First-principles data

NaAg2Cl3 [I4/mmm], (100) surface, 5.8 Å film; HISS; E_vac − E_VBM: 6.74 eV
Ba3F3N(0 1 0) [P2_1/m], 6.0 Å film; PBEsol; E_vac − E_VBM: 3.14 eV
Cl2O2Pb2Sr [C2/m], two-dimensional crystal, 2 layers; TASK; E_vac − E_VBM: 6.19 eV
S3SeSnZr [Pmn2_1], two-dimensional crystal, 5 layers; r²SCAN+D3(BJ) (remark: doubtful); E_vac − E_VBM: 6.51 eV
ordered Ga0.2Al0.8N(0 0 1) [Immm], 21.7 Å film; TASK; E_vac − E_VBM: 4.41 eV
BaSiTe3(0 0 1) [P-1], 7.9 Å film; HSE12; E_vac − E_VBM: 5.73 eV
ordered Hf0.25Zr0.75S2, Te substituting for S (next to 3 Zr) in a sheet, 1 in 24; N12; E_vac − E_VBM: 5.96 eV
ordered AlP0.5As0.5(11-20) [R-3m], 7.2 Å film; HSE06; E_vac − E_VBM: 5.04 eV
LaTlSeTe [R3m], (11-20) surface, 4.5 Å film; HSE06; E_vac − E_VBM: 5.34 eV
tantalum tungsten molybdenum oxide (Ta2WMoO11) [R3m], two-dimensional crystal, 2 layers; rVV10 (remark: doubtful); E_vac − E_VBM: 8.99 eV
RbBaBr3 [Pmmn], (100) surface, 7.3 Å film; vdW-DF3-opt2; E_vac − E_VBM: 5.60 eV
MgNiO3 [R-3], (0001) surface, 13.5 Å film; r²SCAN+rVV10; E_vac − E_VBM: 7.65 eV